Simulation summary

1. barium strontium indium nitride (Ba$_2$SrInN) in P4/mmm: r2SCAN meta-GGA c-axis resistivity–mean free path product 14.85 10⁻¹⁶ Ω m²
2. intermetallic Ru$_2$Cu in P6$_3$/mmc: DFT (PBEsol) c-axis resistivity–mean free path product 7.781 10⁻¹⁶ Ω m²
3. TaRu5 in P-62m: DFT (PBEsol) c-axis resistivity–mean free path product 6.202 10⁻¹⁶ Ω m²
4. calcium copper silicide (CaCuSi$_3$) in I4mm, cell parameters taken from CaPtSi$_3$: r2SCAN meta-GGA c-axis resistivity–mean free path product 54.84 10⁻¹⁶ Ω m²
5. gold indium tin antimonide (AuIn$_2$Sn$_2$Sb) in R$\bar{3}$m: r2SCAN meta-GGA c-axis resistivity–mean free path product 12.44 10⁻¹⁶ Ω m²
6. intermetallic RuCoNiAl$_3$ in P4mm, (001) biaxial strain, ε = +2%: r2SCAN meta-GGA (remark: doubtful) c-axis resistivity–mean free path product 27.45 10⁻¹⁶ Ω m²
7. intermetallic Zn$_3$Al in P$\bar{6}$m2: r2SCAN meta-GGA c-axis resistivity–mean free path product 5.537 10⁻¹⁶ Ω m²
8. Ca1 Ge1 P1 Ru2 in I4mm: r2SCAN meta-GGA c-axis resistivity–mean free path product 11.77 10⁻¹⁶ Ω m²
9. LuNi2B2C in I4/mmm, +1% uniaxial strain along [001]: r2SCAN meta-GGA c-axis resistivity–mean free path product 9.341 10⁻¹⁶ Ω m², strain energy 0.844 meV/atom, uniaxial stress σ (positive in tension) 2.851 GPa
10. intermetallic Y$_2$Ru$_3$Ni in R$\bar{3}$m, cell parameters taken from Sc$_2$Ru$_3$Ni: DFT (PBEsol) c-axis resistivity–mean free path product 59.27 10⁻¹⁶ Ω m²
11. intermetallic BaZn$_2$ in P6/mmm: r2SCAN meta-GGA c-axis resistivity–mean free path product 13.46 10⁻¹⁶ Ω m²
12. As1 S1 Sn2 in R$\bar{3}$m: DFT (PBEsol) c-axis resistivity–mean free path product 12.24 10⁻¹⁶ Ω m²